First-principles data

* GeIr2O7 (P21/c, #14): r²SCAN+rVV10 mean atomic volume 10 Å³/atom
* AgSbTeSe (R3m): r²SCAN+rVV10 crystallographic density Dx 7.08 g/cm³, decomposition energy (negative if stable) 27 meV atom⁻¹, E_coh 2.95 eV atom⁻¹
* CaReSiO5 (C2/c), (11-1) surface: r²SCAN surface energy γ 1.2 J/m^2
* MnNiGa (I4mm): r²SCAN formation enthalpy -0.3 eV atom⁻¹